Calculated properties

1. ordered K0.5Li0.5HTe (space group Pm): GGA-PBE mean distance from the Li site to its 10 nearest neighbours 3.062 Å